| formula | space group | system | functional | remark | electron effective mass m* [m₀] |
|---|---|---|---|---|---|
| ordered Hf0.5Zr0.5GeO4 | No. 82 | - | r2SCAN meta-GGA | - | 0.93 |
| Zr2SeS3 | - | sheet | DFT (PBE) | - | 0.39 |
| ordered In0.5Al0.25Ga0.25Se0.5Te0.5 | No. 6 | - | r2SCAN+D3(BJ) | doubtful | 0.12 |
| CsRbScTlCl6 | F-43m | - | DFT-LDA | - | 1.20 |
| Be3ZnS2Te2 | No. 160 | - | DFT (PBEsol) | - | 0.25 |
| GeC2O6 | No. 21 | - | DFT (PBEsol) | - | 0.79 |
| Sb2AsPO8 | Pm | - | r2SCAN meta-GGA | - | 0.78 |
| GeSiO3 | No. 148 | - | DFT-LDA | - | 0.96 |